DFT results

According to r2SCAN, Ruddlesden–Popper Sr4Ti3O10 has a volume per atom of 12.6 A^3/atom.
At the revTPSS level, Ir4Sn3Pb5 (space group P-43m) shows a volume per atom of 22.8 A^3/atom.